DFT results

Task: estimate the DFT (r2SCAN) result for trigonal Co₂SiGe₂ [P3̄m1, no. 164] (remark: without LO-TO splitting).
Answer: ω_max(Γ) 330 cm^-1

Q: What does PET-OMat-S (machine-learned potential) give for rhombohedral SnCdS₂ [R3̄m, no. 166]?
A: The lowest ω_opt(Γ) (< 0 if imaginary) is 31.99 cm^-1.

Task: estimate the sX-LDA result for orthorhombic YSeI [Pmmn, no. 59] (under biaxial strain of -1% in the (001) plane).
Answer: calculated band gap 2.6 eV

Q: What does DFT (PBEsol) give for trigonal ZrTa₅CN₂ [P3m1, no. 156]?
A: The mean density of states in a window of roughly ±0.2 eV centred on EF is 0.373 states/eV per atom, the polycrystalline shear modulus in the Voigt-Reuss-Hill approximation is 131.7 GPa, the Young's modulus E in the Hill approximation is 338.5 GPa, the single-crystal elastic constant C11 is 459.1 GPa, the single-crystal elastic constant C12 is 149.4 GPa and the single-crystal elastic constant C13 is 170.7 GPa.

Task: estimate the DFT-LDA result for hexagonal InMn [P6/mmm, no. 191] (-2% uniaxial strain parallel to [112̄0]).
Answer: magnetization M 1.5 Bohr magnetons per atom

Q: What does DFT (r2SCAN) give for ilmenite-type ZnSnO3 [R-3] (+3.6% uniaxial strain along [0001], other dimensions held)?
A: The strain energy per atom is 9.990 meV per atom and the stress along the uniaxial loading direction (positive for tension) is 7.583 GPa.

Q: What does DFT (r2SCAN) give for orthorhombic Sn₂Ni₃Cu₃ [Fmmm, no. 69] (under biaxial strain of -3% in the (100) plane)?
A: The unit-cell edge length a is 7.584 Å, the b-axis length is 7.268 Å, the c-axis lattice parameter is 7.477 Å, the theoretical density is 9.736 g cm⁻³, the mean NN distance is 2.607 Å and the shortest center-to-vertex distance in the Cu coordination polyhedron is 2.607 Å.

Task: estimate the PET-OMat-S (machine-learned potential) result for Mg2Cd3Te5 [I-4m2] (+2.4% uniaxial strain along [100], other dimensions held).
Answer: strain energy per atom 3.562 meV per atom and stress along the uniaxial loading direction (positive for tension) 1.303 GPa

Task: estimate the vdW-DF2 result for Ca2In2S5 [P-3m1] (-1.6% biaxial strain in the (0001) plane).
Answer: lowest ω_opt(Γ) (< 0 if imaginary) 22.46 cm^-1

Q: What does DFT (PBEsol) give for Cs2SrPb2Se4 [C2/m] (-1% biaxial strain in the (001) plane)?
A: The average volume per atom is 35 Å³/atom.

Task: estimate the DFT (PBEsol) result for tetragonal BeCN₂ [I4̄m2, no. 119] (remark: without LO-TO splitting).
Answer: ω_max(Γ) 2155 cm^-1

Task: estimate the hybrid DFT (HSE06) result for monoclinic AgRbF₅ [C2/m, no. 12] (remark: doubtful: it relaxed to a cell whose proportions differ from the given one's by over 8%).
Answer: lowest ω_opt(Γ) (< 0 if imaginary) 56.52 cm^-1